{"formula": "amorphous In-Ga-Zn oxide (In:Ga:Zn = 2:1:1)", "case": "O atom (bonded to 1 In and 3 Zn; 3.12 Å from the defect) at an O vacancy (charge 0; the missing O was bonded to 1 In, 1 Ga and 2 Zn; nearest metals In at 1.5 Å, Ga at 1.8 Å, Zn at 1.8 Å, Zn at 2.8 Å and Ga at 3.7 Å)", "xc": "HSE06 on r2SCAN geometries", "remark": "such values missed their lab check; a learned potential made the glass", "¹⁷O NMR quadrupolar coupling parameter C_Q [MHz]": 2.11}
{"formula": "amorphous InGaZnO4 with a low mass density of 4.75 g cm⁻³", "case": "O atom (bonded to 1 In, 1 Ga and 1 Zn at 1.83 to 2.09 Å), pristine, quenched model 8", "xc": "r2SCAN with semicore states", "remark": "such values missed their lab check; a learned potential made the glass", "¹⁷O NMR quadrupolar coupling parameter C_Q [MHz]": -3.33}